Formula  Space group  Case  Method  Remark  Result  observed
tetradymite-type Sb$_{2}$SeTe$_{2}$  -  -0.8% isotropic strain within the (0001) plane  vdW-DF-C09  -  E$_{strain}$ 0.842 meV per atom; avg. in-plane stress (+ = tension) -0.611 GPa  -
Bi5AsSe3Te3  P3m1  +2% biaxial strain in the (0001) plane  SevenNet-0+D3(BJ) (machine-learned potential)  -  cell volume per atom 30.5 Å3/atom  -
tetragonal Ag1 Zn1  #123  relaxed from Cmmm  DFT-PBE  doubtful: it includes the strain energy of another functional's geometry  formation energy per atom -0.02 eV atom⁻¹  Ag1 Zn1 (phase not stated): formation enthalpy = -14.2 kJ/mol, or -0.0737 eV/atom (298 K)
GeSi2C2Sn  Cm  +1.5% uniaxial strain along [010]  DFT-PBEsol  -  cell volume per atom 15.2 Å3/atom  -
monoclinic In1 Sb3 Se3 Te3  #8  -  optB88-vdW  doubtful: the gap is so narrow that the bands may be inverted  electron effective mass m* 0.23 mₑ  -
orthorhombic As2 Ga4 N1 Sb1  #25  -  AM05  doubtful: it includes the strain energy of another functional's geometry  formation energy per atom -0.10 eV atom⁻¹  -
thiospinel Sc$_{2}$MnS$_{4}$  -  uniaxial [001] strain of +1.6%, laterally clamped  SevenNet-0 (machine-learned potential)  -  E$_{strain}$ 1.490 meV per atom; tension-positive uniaxial stress 1.413 GPa  -
rhombohedral Cu3 Pd3 Sn2  #160  -  PET-OMat-S (machine-learned potential)  -  bulk modulus B 128 GPa  -
rhombohedral Cs1 Pt2 Te3  #166  -  HSE06@PBE  -  calculated lowest direct bandgap 1.097 eV  -
hexagonal ordered W$_{0.75}$Mo$_{0.25}$Se$_{2}$  #187  -1% isotropic strain within the (0001) plane  PBE+D3(BJ)  -  calculated lowest direct bandgap 1.391 eV  -
S2 Se2 Sn1 V1  -  atomically thin sheet  DFT-HSE06  -  calculated bandgap energy 0.00 eV  -
Y5AsSe3Te3  P3m1  on the lattice of Bi5AsSe3Te3  rVV10  -  calculated bandgap energy 0.00 eV  -